Computed values

Formula  Symmetry  Case  Theory  Remark  q_Bader [e]  Closest Al-P contact [Å]
AlP  F-43m  (111) surface, 19.0 Å slab, with a stepped cut in a cell of 7.74 × 7.74 Å at 60°, on one of the slab's two faces, for the Al atom 2.46 Å below the outermost atom  r2SCAN meta-GGA  may depend on the slab's thickness  2.12  2.372